{"formula": "tetragonal AgTaZr", "sg": "P4/nmm", "xc": "rev-vdW-DF2", "electronic density of states near the Fermi level (within about 0.2 eV) [states/eV per atom]": 0.885}
{"formula": "tetragonal Al5Co4Pt", "sg": "P4/mmm", "case": "+2.25% shear strain between [110] and [001]", "xc": "r²SCAN", "electronic density of states near the Fermi level (within about 0.2 eV) [states/eV per atom]": 0.289, "strain energy [meV per atom]": 2.411, "shear stress τ [GPa]": 2.940}
{"formula": "hexagonal GeN2SiTa4", "sg": "P-6m2", "xc": "HISS+SOC", "electronic density of states near the Fermi level (within about 0.2 eV) [states/eV per atom]": 0.342}
{"formula": "rhombohedral CuGePSe", "sg": "R3m", "xc": "PBEsol+SOC", "electronic density of states near the Fermi level (within about 0.2 eV) [states/eV per atom]": 0.175, "average electron speed at the Fermi level [10⁵ m/s]": 3.991}